{"formula": "SnCSi₆", "sg": "P4̄2m, tetragonal", "xc": "PBE", "E_form [eV per atom]": 0.31}
{"formula": "Hg₂ZnS₃", "sg": "I4̄m2, tetragonal", "xc": "PBEsol", "bulk modulus [GPa]": 65}